At the r²SCAN level, the Sc_Al defect in GaAl7N8 (Cm, monoclinic) (chemically ordered alloy, 2a site, 4 N neighbors, mean bond length 1.90 Å) shows a distance from the Sc atom to its nearest neighbour, N (charge +1) of 2.02 Å, a displacement of the Sc atom from the lattice site (charge +1) of 0.11 Å, a distance from the Sc atom to its nearest neighbour, N (charge 0) of 2.05 Å and a displacement of the Sc atom from the lattice site (charge 0) of 0.06 Å.